DFT results

| compound | space group | case | functional | result |
|---|---|---|---|---|
| B20 NiSi | P2<sub>1</sub>3 | -2% equibiaxial strain in (001) | HSE06 | electronic DOS in a window of about ±0.2 eV centered on the Fermi energy 0.192 states/eV per atom; strain energy 2.258 meV/atom; half-trace of the in-plane stress tensor (compression negative) -2.616 GPa |
| Ti<sub>4</sub>AuAg | P4/mmm | - | HISS | electronic DOS in a window of about ±0.2 eV centered on the Fermi energy 0.297 states/eV per atom |
| Hf<sub>3</sub>S<sub>4</sub>Te<sub>2</sub> | P-3m1 | - | N12 | electronic DOS in a window of about ±0.2 eV centered on the Fermi energy 0.260 states/eV per atom |
| Ag<sub>3</sub>Cu | P4/mmm | - | r2SCAN | electronic DOS in a window of about ±0.2 eV centered on the Fermi energy 0.258 states/eV per atom; average electron speed at the Fermi level 12.05 10⁵ m/s; intraband plasma frequency ω<sub>p</sub> (isotropic average) 8.799 eV; Drude plasma frequency for light polarized in the basal plane 8.957 eV; Drude plasma frequency for light polarized along c 8.474 eV; directionally averaged resistivity–mean free path product 8.579 10⁻¹⁶ Ω m² |
| Au<sub>2</sub>AgZn | Fm-3m | P = 16 GPa | HISS | electronic DOS in a window of about ±0.2 eV centered on the Fermi energy 0.204 states/eV per atom; average electron speed at the Fermi level 17.51 10⁵ m/s |
| La<sub>2</sub>RuCuZn<sub>4</sub> | Amm2 | - | PBEsol | electronic DOS in a window of about ±0.2 eV centered on the Fermi energy 0.548 states/eV per atom; Hill shear modulus 25.41 GPa; polycrystalline Young's modulus (Hill) 68.79 GPa; Poisson's ratio ν<sub>H</sub> in the Hill approximation 0.354; v<sub>L</sub> (polycrystal) 3.787 km s⁻¹; polycrystalline transverse sound velocity 1.801 km s⁻¹ |
| LaYS<sub>2</sub> | P4/mmm | - | HSE06 | electronic DOS in a window of about ±0.2 eV centered on the Fermi energy 0.437 states/eV per atom; average electron speed at the Fermi level 8.430 10⁵ m/s; Hill shear modulus 44.90 GPa; polycrystalline Young's modulus (Hill) 115.9 GPa; single-crystal elastic constant C11 149.9 GPa; single-crystal elastic constant C12 100.7 GPa |
| Ti2BTe | R-3m | - | r2SCAN | electronic DOS in a window of about ±0.2 eV centered on the Fermi energy 0.585 states/eV per atom; average electron speed at the Fermi level 3.612 10⁵ m/s; intraband plasma frequency ω<sub>p</sub> (isotropic average) 3.806 eV; Drude plasma frequency for light polarized in the basal plane 4.475 eV; Drude plasma frequency for light polarized along c 1.845 eV; directionally averaged resistivity–mean free path product 13.45 10⁻¹⁶ Ω m² |
| MgMo<sub>2</sub>Si<sub>2</sub> | P4/mbm | - | BLYP | electronic DOS in a window of about ±0.2 eV centered on the Fermi energy 0.219 states/eV per atom |
| WMo<sub>2</sub>Ta | P4/mmm | - | r2SCAN | electronic DOS in a window of about ±0.2 eV centered on the Fermi energy 0.432 states/eV per atom; average electron speed at the Fermi level 7.505 10⁵ m/s; Hill shear modulus 120.7 GPa; polycrystalline Young's modulus (Hill) 314.9 GPa; single-crystal elastic constant C11 475.6 GPa; single-crystal elastic constant C12 167.5 GPa |
| Ba2IrO4 | I4/mmm | -1% biaxial strain in the (110) plane | LAK | electronic DOS in a window of about ±0.2 eV centered on the Fermi energy 0.500 states/eV per atom |
| Ta<sub>3</sub>VMo<sub>2</sub> | P4/mmm | - | SCAN | electronic DOS in a window of about ±0.2 eV centered on the Fermi energy 1.018 states/eV per atom |
| Pd<sub>4</sub>AuSn | C2/m | - | PBEsol | electronic DOS in a window of about ±0.2 eV centered on the Fermi energy 0.425 states/eV per atom |
| Mo<sub>6</sub>B<sub>3</sub>C | Amm2 | -0.5% equibiaxial strain in (001) | r2SCAN+D3(BJ)-ATM+SOC | electronic DOS in a window of about ±0.2 eV centered on the Fermi energy 0.468 states/eV per atom; strain energy 0.709 meV/atom; half-trace of the in-plane stress tensor (compression negative) -2.082 GPa |
| Ir<sub>4</sub>N | Pm-3m | - | PBEsol | electronic DOS in a window of about ±0.2 eV centered on the Fermi energy 1.394 states/eV per atom; Hill shear modulus 75.78 GPa; polycrystalline Young's modulus (Hill) 211.5 GPa; single-crystal elastic constant C11 527.1 GPa; single-crystal elastic constant C12 243.1 GPa; single-crystal elastic constant C44 48.40 GPa |
| HfV2S3Se3 | P3m1 | - | r2SCAN+rVV10 | electronic DOS in a window of about ±0.2 eV centered on the Fermi energy 0.387 states/eV per atom; spin polarization around the Fermi energy 81.49 %; largest on-site spin moment 1.348 μ_B |